Calculated properties

compound & symmetry & system & theory & result \\
\hline
TiTa2NbCo8 & Pmm2 & - & TM & DOS within ~0.4 eV of EF 1.462 states/eV per atom; near-EF spin polarization -20.07 %; maximum local spin moment 0.613 μ_B \\
Mg3Y3CuSi2 & P-62m, no. 189 & (10-10) face, 18.5 Å film & SOGGA & work function φ 2.98 eV \\